First-principles data

Compound & System & Functional & Remark & IR intensity per cell with the field normal to the surface [km/mol] \\
\hline
hydroxylated α-cristobalite SiO2(101) (single silanols, 4.9 OH/nm²) & band of the antisymmetric N-C stretch of CH3 bonded to N (mixed with the rock of CH3 bonded to N; one mode per cell) at the reacting site before the step O-Hf(C5H5)(NMe2)(OH)* + H2O → O-Hf(C5H5)(OH)2* + HNMe2 (earlier: HfCp(NMe2)3 binds at O-H and loses NMe2 as HNMe2, then H2O replaces the grafted group's NMe2 with OH, releasing HNMe2), 1.6 nm² per periodic cell & r2SCAN+rVV10 & not checked against measurements & 0.3 \\